La2Pt3Ag3 (Amm2), (001)-plane biaxial strain: +3.6%
functional: DFT-PBEsol
calculated band gap: 0.00 eV

tetradymite-type Sb2SeTe2 (R-3m), +5.4% shear strain between [1-100] and [0001]
functional: PET-MAD-S 1.6+D3(BJ) (machine-learned potential)
energy relative to the unstrained cell: 3.951 meV/atom
shear stress: 0.611 GPa

CaSn2S3 (P-3m1)
functional: OFR2
calculated smallest direct gap: 0.478 eV

Fe2Sb3 (R-3c)
functional: DFT-PBEsol
formation energy: -0.06 eV/atom

Hf2LuCo9 (R-3m)
functional: DFT (r2SCAN)
volume: 13.3 Å³/atom

MgZrRhIn (F-43m)
functional: optB86b-vdW
formation energy: -0.47 eV/atom

Pd2Li13 (P-1)
functional: hybrid DFT (HSE06)
density of states within about 0.4 eV of the Fermi level: 0.309 states/eV per atom

InB4P4Sb (R3m)
functional: LAK
density of states within about 0.2 eV of the Fermi level: 0.146 states/eV per atom